δ-Cr(111), 4.2 Å thick film by DFT (r2SCAN) (remark: doubtful) => vacuum work function 3.44 eV; vs experiment: Cr (phase not stated): work function 4.5 eV (thermionic)
Be2Ge2PAs3 (space group C2) by DFT (PBEsol) => mean atomic volume 19.0 A^3/atom
Mg3 S1 Se2 Sn1 Te1 (space group Cm, no. 8) by DFT (PBEsol) => photon energy at which the absorption coefficient reaches 10 μm⁻¹ 1.808 eV, spectral reflectance at 589 nm 42.03 %, refractive index at 589 nm 4.196, imaginary refractive index (589 nm) 1.399, refractive index at 193 nm 1.790, imaginary refractive index (193 nm) 2.306
O4 Pb1 W1 (space group P2_13, no. 198), vanadium atom occupying a tungsten lattice site, 1 of 4 replaced by hybrid DFT (HSE06) => calculated largest gap near EF 4.426 eV, calculated ε(lowest unoccupied) − ε(highest occupied) 0.000 eV, M_tot per cell 1 Bohr magnetons, largest on-site spin moment 0.424 Bohr magnetons; vs experiment: undoped O4 Pb1 W1 (scheelite, I41/a): band gap 3.9 eV
Al1 Gd1 O3 (space group Imma, no. 74), neutral oxygen vacancy defect (Vac_O) (5-fold site), 40-atom cell, chemical potentials of the pure elements by hybrid DFT (HSE06) (remark: doubtful: it includes the strain energy of another functional's geometry) => defect formation enthalpy ΔHf 6.62 eV
Heusler ScCu2Ga (space group Fm-3m), (110) surface, 6.5 Å film by hybrid DFT (HSE06) => vacuum work function 4.04 eV
Ac1 Li2 Na1 P2 (space group P-3m1, no. 164) by DFT (PBEsol) => single-crystal elastic constant C13 25.92 GPa, single-crystal elastic constant C33 94.90 GPa, single-crystal elastic constant C44 46.51 GPa, Hill-averaged Poisson ratio 0.184
Ba1 In3 Zn1(100) (space group I4mm, no. 107), 7.1 Å thick film by hybrid DFT (HSE06) => calculated E_gap 0.00 eV
Ag1 P1 S4 (space group P-1, no. 2) by HISS => calculated largest gap near EF 1.547 eV, calculated ε(lowest unoccupied) − ε(highest occupied) 1.547 eV
ordered Sn0.25Ge0.75(001) (space group Cmcm, no. 63), 8.3 Å layer with hydrogen surface passivation by DFT (r2SCAN) => excess energy per unit surface area vs. the bulk and free H2 molecules 0.348 J m-2
Al3 Cu3 Nb1 Ta1 (space group P4mm, no. 99), neutral aluminum antisite on the niobium site (Al_Nb), 32-atom supercell by AM05 => N(E) within ~0.4 eV of EF 0.492 states/eV per atom
B2 Ca1 Co3 (space group P6/mmm, no. 191), lanthanum atom occupying a calcium lattice site (La_Ca), 1 of 6 replaced by DFT (r2SCAN) => N(E) within ~0.4 eV of EF 0.398 states/eV per atom
Co2 Ni1 Si2 Ti1 (space group Pmn2_1, no. 31) by MACE-MPA-0 (machine-learned potential) => incompressibility 182 GPa
Au1 Ni2 Sn4(11-20) (space group R-3m, no. 166), 10.5 Å thick film by HSEsol (remark: doubtful: it includes the strain energy of another functional's geometry) => surface energy 1.04 J m-2
Ni1 Ru1 Si1(001) (space group Pnma, no. 62), 10.4 Å thick film by DFT (r2SCAN) => calculated E_gap 0.00 eV
As2 Cd1(001) (space group P2_1/c, no. 14), 12.3 Å thick film by DFT (PBEsol) => surface energy 0.48 J m-2
Ga1 Te1 Y2 (space group Cmcm, no. 63) by DFT (r2SCAN) => N(E) within ~0.2 eV of EF 0.599 states/eV per atom
Au1 Bi1 In1 Ni3(11-20) (space group P3m1, no. 156), 4.4 Å thick film by hybrid DFT (HSE06) (remark: doubtful: it includes the strain energy of another functional's geometry) => surface energy 0.90 J m-2
ZrCo5 (space group F-43m), neutral Zr vacancy, 24-atom cell, Co-rich by DFT (r2SCAN) => defect formation enthalpy ΔHf 3.03 eV
Al2 Au1 Nb1 (space group P4/mmm, no. 123), neutral aluminum antisite on the niobium site (Al_Nb), 32-atom supercell by DFT (r2SCAN) => N(E) within ~0.4 eV of EF 0.390 states/eV per atom
Al2 B1 V2 (space group Amm2, no. 38) by PET-MAD-S 1.6 (machine-learned potential) => isotropic shear modulus μ (Hill approximation) 67.10 GPa, VRH-averaged elastic modulus E 171.7 GPa, maximum zone-centre vibrational frequency of the computational cell 603.0 cm^-1, Hill-averaged Poisson ratio 0.280, polycrystalline longitudinal sound velocity 7.278 km s⁻¹, polycrystalline transverse sound velocity 4.026 km s⁻¹
Fe7 Ni2 (space group P-3m1, no. 164), silver atom occupying a nickel lattice site (Ag_Ni), 1 of 8 replaced by DFT (PBEsol) => unit-cell parameter a 4.003 Å, lattice constant c 7.327 Å, average bond length at the dopant site (8 nearest neighbors) 2.527 Å, change in cell volume per atom 1.631 %
LaSF (space group P-6m2), (11-20) surface, 12.3 Å film by vdW-DF-cx => electron affinity (EA) 3.37 eV
Al6 Cu6 Ti1 (space group C2/m, no. 12), neutral titanium antisite on the copper site (Ti_Cu) (site 2 of 2), 26-atom supercell by DFT (PBEsol) => N(E) within ~0.4 eV of EF 0.413 states/eV per atom
Br4 K2 Sn1 (space group C2/m, no. 12) by DFT (r2SCAN) => mean atomic volume 35.3 A^3/atom
ordered Ta0.5Nb0.5P (space group Pc, no. 7), silicon atom occupying a phosphorus lattice site (Si_P) (next to 1 Nb and 5 Ta), 1 of 16 replaced by DFT-LDA (remark: doubtful: it includes the strain energy of another functional's geometry) => substitution energy E_sub 1.70 eV
Ag8 Au1 Pt2(001) (space group C2/m, no. 12), 18.3 Å thick film by HSEsol => N(E) within ~0.2 eV of EF 0.242 states/eV per atom
Ag6 Bi1 Mg1 (space group P-6m2, no. 187), gold atom occupying a silver lattice site (Au_Ag) (site 2 of 2), 1 of 18 replaced by DFT-LDA (remark: doubtful: it includes the strain energy of another functional's geometry) => substitution energy E_sub -0.30 eV
ordered Hf0.75Ti0.25Te2, selenium atom occupying a tellurium lattice site (Se_Te) (next to 3 Hf) in a sheet, 1 of 24 replaced by DFT (r2SCAN) => vacuum work function 4.88 eV
Ag1 Ga1 La1 Sc1 (space group F-43m, no. 216) by TM => N(E) within ~0.2 eV of EF 0.989 states/eV per atom, mean Fermi velocity ⟨vF⟩ 2.135 10⁵ m/s
Ga6 Ni5 (space group C2/m, no. 12), neutral oxygen interstitial defect (O_i), Ni-rich limit, 33-atom supercell by GAM (remark: doubtful: it includes the strain energy of another functional's geometry) => defect formation enthalpy ΔHf 0.30 eV
Au6 Bi2 In3 Sb1 (space group Cm, no. 8) by DFT (r2SCAN) => heat of formation -0.10 eV/atom